Simulation summary

1. YMoN2 (space group Pnma), Cl at infinite dilution: r²SCAN solution energy of Cl on the N site 0.38 eV, enthalpy of solution of Cl substituting for N at the solubility limit 3.12 eV, relaxation volume of Cl on the N site 11.2 Å³
2. YTaN2 (space group Pnma), Cl at infinite dilution: r²SCAN solution energy of Cl on the N site 0.99 eV, enthalpy of solution of Cl substituting for N at the solubility limit 4.07 eV, relaxation volume of Cl on the N site 10.6 Å³